diamond cubic Si [No. 227], tungsten substitutional, net charge 0, total spin 1, approximate point group Td; r²SCAN on HSE06 geometries; N↑ − N↓ summed over all Si atoms: 0.48 electrons; N↑ − N↓ summed over all W atoms: 1.52 electrons